Within hybrid DFT (HSE06), the (10-11) facet of hexagonal Fe2BaH6 (P6/mmm) (9.2-Å-thick slab) is found to have a magnetization M of 0.62 μB per atom.
The (001) surface of UPt (Cmcm) (4.0 Å film) was studied in DFT (PBEsol), where its magnetization M equals 1.11 μB per atom.
Within DFT (r2SCAN), monoclinic Fe3Si4 (C2/m) is found to have a magnetization M of 0.74 μB per atom.
Within r2SCAN+rVV10, the (110) facet of orthorhombic CoMgAs (Pnma) (10.1-Å-thick slab) (remark: doubtful) is found to have a magnetization M of 0.16 μB per atom.